Calculations on the reaction Si-O + H2O → Si-OH + H-O of one molecule with one Si-O bond in amorphous SiO2 with one OH group to six Si (modelled as Si36O75H6) (at one 1.61 Å bond picked as typical, with the attacked Si bonded to 4 O, and the leaving O to 2 Si at an angle of 171° to the bond, in the product) with r²SCAN+rVV10 (remark: the glass is a bond-switching model) yield an atoms-in-molecules (AIM) charge on the Si undergoing attack of 3.26 e, a leaving O Bader charge of -1.46 e, a Bader charge of the molecule-derived O of -1.44 e and a partial charge (Bader) on the transferred H of 0.66 e.
Calculations on the reaction Si-H + H2O → Si-OH + H2 of one molecule with one Si-H bond in amorphous SiCN:H with a hydrogen content of 21 at.% (simulation cell Si46N32C26H28) (at one 1.49 Å bond picked for a low transition state and for a low product, with the attacked Si bonded to 1 H and 3 N, and the leaving H to 1 Si, with the molecule beside it, before it reacts) with r²SCAN+rVV10 (remark: the glass is a bond-switching model) yield an atoms-in-molecules (AIM) charge on the Si undergoing attack of 2.97 e, a leaving H Bader charge of -0.67 e, a Bader charge of the molecule-derived O of -1.26 e and a partial charge (Bader) on the transferred H of 0.62 e.
With r²SCAN+rVV10, we obtain for the reaction Si-N + CH3OH → Si-OCH3 + H-N of one molecule with one Si-N bond in amorphous SiCN:H with a hydrogen content of 39 at.% (simulation cell Si36N22C28H54) (at one 1.72 Å bond picked as typical, with the attacked Si bonded to 2 N and 2 C, and the leaving N to 3 Si at angles of 113° and 121° to the bond, before the molecule comes) (remark: the glass is a bond-switching model) an atoms-in-molecules (AIM) charge on the Si undergoing attack of 2.95 e and a leaving N Bader charge of -2.33 e.
Calculations on the reaction Si-O + H2 → Si-H + H-O of one molecule with one Si-O bond in amorphous HfSiO4 (at one 1.62 Å bond picked for a low transition state, with the attacked Si bonded to 4 O, and the leaving O to 1 Si and 2 Hf at angles of 98° and 155° to the bond, at the transition state) with r²SCAN+rVV10 (remark: a learned potential made the glass; other bonds change too; the attacked bond doesn't fully break) yield an atoms-in-molecules (AIM) charge on the Si undergoing attack of 3.22 e, a leaving O Bader charge of -1.45 e, a q_Bader(attacking H of the molecule) of -0.49 e and a partial charge (Bader) on the transferred H of 0.50 e.
Calculations on the reaction Si-Si + H2O → Si-OH + H-Si of one molecule with one Si-Si bond in amorphous SiC:H with a hydrogen content of 42 at.% (simulation cell Si40C44H60) (at one 2.41 Å bond picked as typical, with the attacked Si bonded to 3 C and 1 Si, and the leaving Si to 3 C and 1 Si at angles of 100°, 104° and 118° to the bond, with the molecule beside it, before it reacts) with r²SCAN+rVV10 (remark: the glass is a bond-switching model) yield an atoms-in-molecules (AIM) charge on the Si undergoing attack of 2.09 e, a leaving Si Bader charge of 2.03 e, a Bader charge of the molecule-derived O of -1.27 e and a partial charge (Bader) on the transferred H of 0.62 e.
Calculations on the reaction Si-CH3 + NH3 → Si-NH2 + CH4 of one molecule with one Si-CH3 bond in p-OSG (SiCOH) with 2 CH3 per 3 Si (cell composition Si27C18O45H54) (initial state with the molecule beside one typical 1.84 Å bond, which joins the target Si (neighbors: 3 O, 1 C) to the leaving C (neighbors: 3 H, 1 Si, angles to this bond 109°, 111° and 112°)) with r²SCAN+rVV10 (remark: the glass is a bond-switching model) yield an atoms-in-molecules (AIM) charge on the Si undergoing attack of 3.15 e, a leaving C Bader charge of -0.79 e, a Bader charge of the molecule-derived N of -1.20 e and a partial charge (Bader) on the transferred H of 0.38 e.
With r²SCAN+rVV10, we obtain for the reaction Si-N + H2 → Si-H + H-N of one molecule with one Si-N bond in a-SiBCN containing 8 at.% H (Si28B24N54C8H10 cell) (at one 1.75 Å bond picked as typical, with the attacked Si bonded to 4 N, and the leaving N to 1 B and 2 Si at angles of 109° and 129° to the bond, before the molecule comes) (remark: the glass is a bond-switching model) an atoms-in-molecules (AIM) charge on the Si undergoing attack of 3.08 e and a leaving N Bader charge of -2.28 e.
With r²SCAN+rVV10, we obtain for the reaction Si-O + HCl → Si-Cl + H-O of one molecule with one Si-O bond in Si2N2O glass (unreacted molecule next to one representative bond, d(Si–O) = 1.6 Å, ∠Si–O–Si = 145°, attacked Si bound to 3 O + 1 N, leaving O to 2 Si) (remark: a learned potential made the glass) an atoms-in-molecules (AIM) charge on the Si undergoing attack of 3.22 e, a leaving O Bader charge of -1.65 e, a Bader charge of the molecule-derived Cl of -0.39 e and a partial charge (Bader) on the transferred H of 0.33 e.
Calculations on the reaction Si-F + HF → Si-F + HF of one molecule with one Si-F bond in amorphous fluorinated silicon oxide (SiOF) with 7 at.% fluorine (simulation cell Si36F8O68) (at one 1.58 Å bond picked as typical, with the attacked Si bonded to F at 1.58, O at 1.60, O at 1.61 and O at 1.61 Å, and the leaving F to 1 Si, at the transition state) with r²SCAN+rVV10 (remark: the glass is a bond-switching model) yield an atoms-in-molecules (AIM) charge on the Si undergoing attack of 3.28 e, a leaving F Bader charge of -0.81 e, a Bader charge of the molecule-derived F of -0.80 e and a partial charge (Bader) on the transferred H of 0.74 e.
With r²SCAN+rVV10, we obtain for the reaction Si-N + NH3 → Si-NH2 + H-N of one molecule with one Si-N bond in a-SiOCN containing 11 at.% H (Si40O40N18C10H14 cell) (at one 1.8 Å bond picked for a low transition state, with the attacked Si bonded to 1 O, 2 N and 1 C, and the leaving N to 3 Si at angles of 111° and 131° to the bond, before the molecule comes) (remark: the glass is a bond-switching model) an atoms-in-molecules (AIM) charge on the Si undergoing attack of 3.03 e and a leaving N Bader charge of -2.29 e.
With r²SCAN+rVV10, we obtain for the reaction Si-H + NH3 → Si-NH2 + H2 of one molecule with one Si-H bond in SiN:H (amorphous, H content 20 at.%, model Si44N62H26) (at one 1.48 Å bond picked for a low transition state, with the attacked Si bonded to H at 1.48, N at 1.78, N at 1.81 and N at 1.82 Å, and the leaving H to 1 Si, at the transition state) (remark: the glass is a bond-switching model) an atoms-in-molecules (AIM) charge on the Si undergoing attack of 3.02 e, a leaving H Bader charge of -0.60 e, a Bader charge of the molecule-derived N of -1.48 e and a partial charge (Bader) on the transferred H of 0.50 e.
Calculations on the reaction Si-O + HF → Si-F + H-O of one molecule with one Si-O bond in amorphous Si4O5N2 (at one 1.65 Å bond picked for a low product, with the attacked Si bonded to 2 O and 2 N, and the leaving O to 2 Si at an angle of 91° to the bond, with the molecule beside it, before it reacts) with r²SCAN+rVV10 (remark: a learned potential made the glass) yield an atoms-in-molecules (AIM) charge on the Si undergoing attack of 3.12 e, a leaving O Bader charge of -1.61 e, a Bader charge of the molecule-derived F of -0.81 e and a partial charge (Bader) on the transferred H of 0.74 e.
With r²SCAN+rVV10, we obtain for the reaction Si-O + H2 → Si-H + H-O of one molecule with one Si-O bond in phosphosilicate glass with one P to eight Si (modelled as Si32P4O74) (at one 1.63 Å bond picked for a low transition state, with the attacked Si bonded to 4 O, and the leaving O to 2 Si at an angle of 127° to the bond, in the product) (remark: the glass is a bond-switching model) an atoms-in-molecules (AIM) charge on the Si undergoing attack of 3.13 e, a leaving O Bader charge of -1.44 e, a q_Bader(attacking H of the molecule) of -0.66 e and a partial charge (Bader) on the transferred H of 0.64 e.
With r²SCAN+rVV10, we obtain for the reaction Si-N + NH3 → Si-NH2 + H-N of one molecule with one Si-N bond in Si3N4 glass (after reaction at one 1.8 Å bond chosen for a low-lying TS, a site with 4 N neighbors on the attacked Si and 3 Si on the leaving N, at 114° and 115° to the bond) (remark: a learned potential made the glass; other bonds change too; the attacked bond doesn't fully break) an atoms-in-molecules (AIM) charge on the Si undergoing attack of 3.06 e, a leaving N Bader charge of -2.02 e, a Bader charge of the molecule-derived N of -1.70 e and a partial charge (Bader) on the transferred H of 0.46 e.
With r²SCAN+rVV10, we obtain for the reaction Si-O + H2 → Si-H + H-O of one molecule with one Si-O bond in methylated silica glass (SiCOH) with equal numbers of methyl groups and Si atoms (simulation cell Si22C22O33H66) (transition state of attack on Si bonded to 2 O and 2 C at one representative 1.64 Å bond, displacing O bonded to 2 Si at 149° to that bond) (remark: the glass is a bond-switching model) an atoms-in-molecules (AIM) charge on the Si undergoing attack of 2.96 e, a leaving O Bader charge of -1.51 e, a q_Bader(attacking H of the molecule) of -0.49 e and a partial charge (Bader) on the transferred H of 0.41 e.
With r²SCAN+rVV10, we obtain for the reaction Si-O + NH3 → Si-NH2 + H-O of one molecule with one Si-O bond in Al2SiO5 glass (final state of the reaction at a single representative bond with d(Si–O) = 1.57 Å, ∠Si–O–Al = 162°, attacked Si bonded to 4 O, leaving O to 1 Si + 1 Al) (remark: a learned potential made the glass; other bonds change too; the attacked bond doesn't fully break) an atoms-in-molecules (AIM) charge on the Si undergoing attack of 3.22 e, a leaving O Bader charge of -1.49 e, a Bader charge of the molecule-derived N of -1.64 e and a partial charge (Bader) on the transferred H of 0.64 e.
Calculations on the reaction Si-N + H2O → Si-OH + H-N of one molecule with one Si-N bond in silicon-rich hydrogenated amorphous silicon nitride (SiN:H) with 13% H (modelled as Si52N56H16) (at one 1.75 Å bond picked as typical, with the attacked Si bonded to 1 H and 3 N, and the leaving N to 3 Si at angles of 108° and 125° to the bond, in the product) with r²SCAN+rVV10 (remark: the glass is a bond-switching model; the attacked bond doesn't fully break) yield an atoms-in-molecules (AIM) charge on the Si undergoing attack of 3.06 e, a leaving N Bader charge of -2.03 e, a Bader charge of the molecule-derived O of -1.41 e and a partial charge (Bader) on the transferred H of 0.45 e.
With r²SCAN+rVV10, we obtain for the reaction Si-O + H2 → Si-H + H-O of one molecule with one Si-O bond in bridged organosilica glass (SiCOH) with 25% CH2 and 75% O bridges (simulated as Si32C16O48H32) (at one 1.62 Å bond picked for a low product, with the attacked Si bonded to 4 O, and the leaving O to 2 Si at an angle of 162° to the bond, at the transition state) (remark: the glass is a bond-switching model) an atoms-in-molecules (AIM) charge on the Si undergoing attack of 3.21 e, a leaving O Bader charge of -1.53 e, a q_Bader(attacking H of the molecule) of -0.58 e and a partial charge (Bader) on the transferred H of 0.54 e.
Calculations on the reaction Si-O + H2O → Si-OH + H-O of one molecule with one Si-O bond in amorphous SiO_x network with stoichiometry x = 1.75 (represented by Si40O70) (one 1.62 Å bond taken as typical, in a 127° Si–O–Si linkage with 4 O on the attacked Si and 2 Si on the leaving-group O, on reaching the transition state) with r²SCAN+rVV10 (remark: the glass is a bond-switching model) yield an atoms-in-molecules (AIM) charge on the Si undergoing attack of 3.26 e, a leaving O Bader charge of -1.54 e, a Bader charge of the molecule-derived O of -1.41 e and a partial charge (Bader) on the transferred H of 0.65 e.
With r²SCAN+rVV10, we obtain for the reaction Si-O + H2O → Si-OH + H-O of one molecule with one Si-O bond in CaMgSi2O6 glass (at one 1.62 Å bond picked as typical, with the attacked Si bonded to 4 O, and the leaving O to 1 Si and 2 Ca at angles of 94° and 108° to the bond, in the product) (remark: a learned potential made the glass; other bonds change too) an atoms-in-molecules (AIM) charge on the Si undergoing attack of 3.21 e, a leaving O Bader charge of -1.39 e, a Bader charge of the molecule-derived O of -1.55 e and a partial charge (Bader) on the transferred H of 0.62 e.
With r²SCAN+rVV10, we obtain for the reaction Si-O + HF → Si-F + H-O of one molecule with one Si-O bond in densified amorphous SiO2 (at one 1.63 Å bond picked as typical, with the attacked Si bonded to 4 O, and the leaving O to 2 Si at an angle of 148° to the bond, in the product) (remark: the glass is a bond-switching model) an atoms-in-molecules (AIM) charge on the Si undergoing attack of 3.26 e, a leaving O Bader charge of -1.47 e, a Bader charge of the molecule-derived F of -0.86 e and a partial charge (Bader) on the transferred H of 0.66 e.
Calculations on the reaction Si-C + H2 → Si-H + H-C of one molecule with one Si-C bond in amorphous silicon oxycarbide with 9% C and no H (modelled as Si42C10O64) (at one 1.98 Å bond picked for a low transition state and for a low product, with the attacked Si bonded to 3 O and 1 C, and the leaving C to 4 Si at angles of 108°, 108° and 120° to the bond, at the transition state) with r²SCAN+rVV10 (remark: the glass is a bond-switching model; other bonds change too) yield an atoms-in-molecules (AIM) charge on the Si undergoing attack of 3.14 e, a leaving C Bader charge of -2.67 e, a q_Bader(attacking H of the molecule) of 0.00 e and a partial charge (Bader) on the transferred H of -0.12 e.
Calculations on the reaction Si-O + H2O → Si-OH + H-O of one molecule with one Si-O bond in amorphous ZrSiO4 (at one 1.67 Å bond picked as typical, with the attacked Si bonded to 4 O, and the leaving O to 1 Si and 2 Zr at angles of 126° and 129° to the bond, with the molecule beside it, before it reacts) with r²SCAN+rVV10 (remark: a learned potential made the glass; other bonds change too) yield an atoms-in-molecules (AIM) charge on the Si undergoing attack of 3.22 e, a leaving O Bader charge of -1.52 e, a Bader charge of the molecule-derived O of -1.34 e and a partial charge (Bader) on the transferred H of 0.67 e.
With r²SCAN+rVV10, we obtain for the reaction Si-O + H2O → Si-OH + H-O of one molecule with one Si-O bond in borosilicate glass with four B to 15 Si (modelled as Si30B8O72) (at one 1.63 Å bond picked as typical, with the attacked Si bonded to 4 O, and the leaving O to 2 Si at an angle of 124° to the bond, in the product) (remark: the glass is a bond-switching model) an atoms-in-molecules (AIM) charge on the Si undergoing attack of 3.25 e, a leaving O Bader charge of -1.46 e, a Bader charge of the molecule-derived O of -1.51 e and a partial charge (Bader) on the transferred H of 0.67 e.